DFT results

titanium (No. 194), Cu impurity / optB86b-vdW on r²SCAN geometries (remark: the same calculation in r2SCAN missed its lab check) / equilibrium activation enthalpy of interstitial diffusion, with its most stable site as the zero of energy 2.06 eV
WN (Pm-3m), dissolved Mn, rich limits set by the pure elements or spontaneous vacancies, ignoring other compounds / optB86b-vdW on r²SCAN geometries (remark: not checked against measurements; this route is in doubt) / activation energy for interstitial diffusion at equilibrium under W-rich conditions, referenced to the most stable site 5.45 eV / activation energy for interstitial diffusion at equilibrium under N-rich conditions, referenced to the most stable site 5.59 eV
cobalt disilicide (No. 225), Pt impurity, rich limits set by the pure elements or spontaneous vacancies, ignoring other compounds / r²SCAN (remark: not checked against measurements) / activation energy for interstitial diffusion at equilibrium under Co-rich conditions, referenced to the most stable site 3.17 eV / activation energy for interstitial diffusion at equilibrium under Si-rich conditions, referenced to the most stable site 4.01 eV
Ti2N (P42/mnm), dissolved W, rich limits set by the pure elements or spontaneous vacancies, ignoring other compounds / r²SCAN (remark: not checked against measurements) / activation energy for interstitial diffusion at equilibrium under Ti-rich conditions, referenced to the most stable site 5.59 eV / activation energy for interstitial diffusion at equilibrium under N-rich conditions, referenced to the most stable site 7.79 eV
tantalum heminitride (No. 162), Al impurity, rich limits set by the pure elements or spontaneous vacancies, ignoring other compounds / optB86b-vdW on r²SCAN geometries (remark: not checked against measurements) / activation energy for interstitial diffusion at equilibrium under Ta-rich conditions, referenced to the most stable site 6.21 eV / activation energy for interstitial diffusion at equilibrium under N-rich conditions, referenced to the most stable site 7.76 eV
titanium(IV) carbide (No. 225), Ni impurity, rich limits set by the pure elements or spontaneous vacancies, ignoring other compounds / RPBE on r²SCAN geometries (remark: not checked against measurements) / activation energy for interstitial diffusion at equilibrium under Ti-rich conditions, referenced to the most stable site 3.49 eV / activation energy for interstitial diffusion at equilibrium under C-rich conditions, referenced to the most stable site 3.47 eV
titanium disilicide (No. 70), Co impurity, rich limits set by the pure elements or spontaneous vacancies, ignoring other compounds / r²SCAN (remark: not checked against measurements) / activation energy for interstitial diffusion at equilibrium under Ti-rich conditions, referenced to the most stable site 2.04 eV / activation energy for interstitial diffusion at equilibrium under Si-rich conditions, referenced to the most stable site 2.14 eV
tantalum(III) nitride (No. 187), Ag impurity, rich limits set by the pure elements or spontaneous vacancies, ignoring other compounds / PBEsol on r²SCAN geometries (remark: not checked against measurements; a lower, disordered structure isn't counted; this route is in doubt) / activation energy for interstitial diffusion at equilibrium under Ta-rich conditions, referenced to the most stable site 10.88 eV / activation energy for interstitial diffusion at equilibrium under N-rich conditions, referenced to the most stable site 13.55 eV
ditantalum carbide (No. 164), Al impurity, rich limits set by the pure elements or spontaneous vacancies, ignoring other compounds / r²SCAN (remark: not checked against measurements) / activation energy for interstitial diffusion at equilibrium under Ta-rich conditions, referenced to the most stable site 7.41 eV / activation energy for interstitial diffusion at equilibrium under C-rich conditions, referenced to the most stable site 8.51 eV
tungsten silicide (No. 139), Ag impurity, rich limits set by the pure elements or spontaneous vacancies, ignoring other compounds / optB86b-vdW on r²SCAN geometries (remark: not checked against measurements; may not be converged with the cell's size; this route is in doubt) / activation energy for interstitial diffusion at equilibrium under W-rich conditions, referenced to the most stable site 7.32 eV / activation energy for interstitial diffusion at equilibrium under Si-rich conditions, referenced to the most stable site 6.86 eV
dimolybdenum nitride (No. 141), Ru impurity, rich limits set by the pure elements or spontaneous vacancies, ignoring other compounds / optB86b-vdW on r²SCAN geometries (remark: not checked against measurements; the host's order may not be its lowest; the perfect host can distort, which makes this less sure; a lower, rearranged form of the interstitial may be missing; a lower, disordered structure isn't counted; this route is in doubt) / activation energy for interstitial diffusion at equilibrium under Mo-rich conditions, referenced to the most stable site 5.95 eV / activation energy for interstitial diffusion at equilibrium under N-rich conditions, referenced to the most stable site 6.20 eV
nickel monosilicide (No. 62), Mn impurity, rich limits set by the pure elements or spontaneous vacancies, ignoring other compounds / PBEsol on r²SCAN geometries (remark: not checked against measurements) / activation energy for interstitial diffusion at equilibrium under Ni-rich conditions, referenced to the most stable site 3.22 eV / activation energy for interstitial diffusion at equilibrium under Si-rich conditions, referenced to the most stable site 4.40 eV
pentatitanium trisilicide (No. 193), Mo impurity, rich limits set by the pure elements or spontaneous vacancies, ignoring other compounds / PBEsol on r²SCAN geometries (remark: not checked against measurements; a lower, disordered structure isn't counted; this route is in doubt) / activation energy for interstitial diffusion at equilibrium under Ti-rich conditions, referenced to the most stable site 2.90 eV / activation energy for interstitial diffusion at equilibrium under Si-rich conditions, referenced to the most stable site 4.24 eV
titanium diboride (No. 191), Ru impurity, rich limits set by the pure elements or spontaneous vacancies, ignoring other compounds / r²SCAN (remark: not checked against measurements; may not be converged with the cell's size; this route is in doubt) / activation energy for interstitial diffusion at equilibrium under Ti-rich conditions, referenced to the most stable site 7.09 eV / activation energy for interstitial diffusion at equilibrium under B-rich conditions, referenced to the most stable site 10.45 eV
ZrB2 (P6/mmm), dissolved Mo, rich limits set by the pure elements or spontaneous vacancies, ignoring other compounds / PBEsol on r²SCAN geometries (remark: not checked against measurements; may not be converged with the cell's size; this route is in doubt) / activation energy for interstitial diffusion at equilibrium under Zr-rich conditions, referenced to the most stable site 11.39 eV / activation energy for interstitial diffusion at equilibrium under B-rich conditions, referenced to the most stable site 14.63 eV
TiN (Fm-3m), dissolved Al, rich limits set by the pure elements or spontaneous vacancies, ignoring other compounds / PBEsol on r²SCAN geometries (remark: not checked against measurements) / activation energy for interstitial diffusion at equilibrium under Ti-rich conditions, referenced to the most stable site 9.39 eV / activation energy for interstitial diffusion at equilibrium under N-rich conditions, referenced to the most stable site 11.93 eV
moly disilicide (No. 139), Ta impurity, rich limits set by the pure elements or spontaneous vacancies, ignoring other compounds / PBEsol on r²SCAN geometries (remark: not checked against measurements; may not be converged with the cell's size; this route is in doubt) / activation energy for interstitial diffusion at equilibrium under Mo-rich conditions, referenced to the most stable site 8.57 eV / activation energy for interstitial diffusion at equilibrium under Si-rich conditions, referenced to the most stable site 10.37 eV
tungsten hemicarbide (No. 162), Si impurity, rich limits set by the pure elements or spontaneous vacancies, ignoring other compounds / r²SCAN (remark: not checked against measurements) / activation energy for interstitial diffusion at equilibrium under W-rich conditions, referenced to the most stable site 3.44 eV / activation energy for interstitial diffusion at equilibrium under C-rich conditions, referenced to the most stable site 3.49 eV
hafnium(III) nitride (No. 225), Mn impurity, rich limits set by the pure elements or spontaneous vacancies, ignoring other compounds / r²SCAN (remark: not checked against measurements) / activation energy for interstitial diffusion at equilibrium under Hf-rich conditions, referenced to the most stable site 6.89 eV / activation energy for interstitial diffusion at equilibrium under N-rich conditions, referenced to the most stable site 7.77 eV
Zr (P63/mmc), dissolved Co / PBEsol on r²SCAN geometries (remark: the same calculation in r2SCAN missed its lab check; this route is in doubt) / equilibrium activation enthalpy of interstitial diffusion, with its most stable site as the zero of energy 0.35 eV
molybdenum hemicarbide (No. 60), W impurity, rich limits set by the pure elements or spontaneous vacancies, ignoring other compounds / optB86b-vdW on r²SCAN geometries (remark: not checked against measurements; this route is in doubt) / activation energy for interstitial diffusion at equilibrium under Mo-rich conditions, referenced to the most stable site 6.75 eV / activation energy for interstitial diffusion at equilibrium under C-rich conditions, referenced to the most stable site 7.03 eV
tantalum(IV) carbide (No. 225), Pt impurity, rich limits set by the pure elements or spontaneous vacancies, ignoring other compounds / r²SCAN (remark: not checked against measurements) / activation energy for interstitial diffusion at equilibrium under Ta-rich conditions, referenced to the most stable site 7.94 eV / activation energy for interstitial diffusion at equilibrium under C-rich conditions, referenced to the most stable site 7.53 eV
tungsten monocarbide (No. 187), Si impurity, rich limits set by the pure elements or spontaneous vacancies, ignoring other compounds / optB86b-vdW on r²SCAN geometries (remark: not checked against measurements) / activation energy for interstitial diffusion at equilibrium under W-rich conditions, referenced to the most stable site 5.19 eV / activation energy for interstitial diffusion at equilibrium under C-rich conditions, referenced to the most stable site 4.70 eV
niobium(III) nitride (No. 187), Mo impurity, rich limits set by the pure elements or spontaneous vacancies, ignoring other compounds / r²SCAN (remark: not checked against measurements) / activation energy for interstitial diffusion at equilibrium under Nb-rich conditions, referenced to the most stable site 12.38 eV / activation energy for interstitial diffusion at equilibrium under N-rich conditions, referenced to the most stable site 15.03 eV